crystal & symmetry & system & experiment & functional & remark & electron work function [eV] \\
\hline
MnFe2F8 & I-42m & (101) surface, 8.7 Å film & - & PBEsol & not the ground state & 6.84 \\
Sr6RhSb2 (10-10) & P-62m & 22.5 Å film & - & HSE03 & - & 2.41 \\
Ti3CN2 (100) & P4/nmm & 7.5 Å film & - & r2SCAN & - & 3.21 \\
HfRuSi (100) & Pnma & 6.4 Å film & - & PBEsol & - & 4.68 \\
hexagonal zirconium monoxide (10-10) & P-62m & 16.7 Å film & - & r2SCAN & - & 3.69 \\
Ca2PtAu (010) & Amm2 & 7.8 Å film & - & PBEsol & - & 3.01 \\
FeCoPdNi (110) & P4mm & 3.6 Å film & - & r2SCAN & - & 4.69 \\
Nb2MoGa2 (100) & P4/mbm & 13.5 Å film & - & HSE06 & - & 4.27 \\
PdAuSnSb & - & (11-20) thin film, about 8 Å thick & - & PBEsol & - & 4.65 \\
hexagonal vanadium disilicide (11-20) & - & 5.3 Å film & VSi2 (P6222): work function = 3.2 eV (298 K) & HISS & - & 4.39 \\
Ba2N & R-3m & (10-11) surface, 10.1 Å film & - & LDA & - & 2.21 \\
VRh2 & - & (100) thin film, about 10 Å thick, with Ni for the outermost Rh & - & HSE06 & doubtful: this k-mesh is coarse for a metal & 4.39 \\
MgGa2SiAs4 (100) & I-42m & 8.7 Å film & - & HSE12 & - & 4.08 \\
RbK2PtO4 & I-4m2 & (100) surface, 6.3 Å film & - & r2SCAN+D3(BJ)-ATM & - & 4.02 \\
Hf3Zr2C2N3 (110) & I4mm & 4.6 Å film & - & r2SCAN & doubtful: the k-mesh, or the interpolation on it, may be too coarse & 2.64 \\
YNiSiN (100) & P4/nmm & 7.2 Å film & - & r2SCAN & - & 3.57 \\
YNi2SiP (100) & I4mm & 3.9 Å film & - & MS-B86bl & - & 3.78 \\
Ta2Te3 & - & neutral Ta vacancy (11-fold site) in a sheet, 30-atom cell & - & r2SCAN+SOC & doubtful & 4.63 \\
PdAuSn6Sb2 & - & (100) thin film, about 12 Å thick (on the ordered crystal's own axes), with In for the outermost Sn & - & PBEsol & doubtful: the cells may differ in a second way, such as a distortion that only some of them made, so their differences needn't come from the stated change & 4.09 \\
Pt3Cu2 (110) & P4/m & 17.2 Å film & - & HISS & - & 4.94 \\
YNi4GaAl2 (11-20) & R-3m & 8.0 Å film & - & r2SCAN & - & 4.36 \\
Ir2CuZn (110) & P4mm & 5.7 Å film & - & LDA & - & 4.86 \\
Ta7Mo (11-20) & R-3m & 11.5 Å film & - & SOGGA & - & 4.76 \\
Sc6Zn5Si & Cmmm & (010) surface, 14.0 Å film & - & HSE06 & - & 3.99 \\